DFT results

- monoclinic AgBr4GeTl in P21/m: r2SCAN+rVV10 average Bader volume of Tl 31.4 Å³, average Bader volume of Ag 21.7 Å³, average Bader volume of Ge 20.3 Å³, average Bader volume of Br 33.8 Å³
- tetragonal intermetallic MnNiRh6 in P4/mmm: DFT (r2SCAN) worst-axis ρ0λ 8.42 ×10⁻¹⁶ Ω m²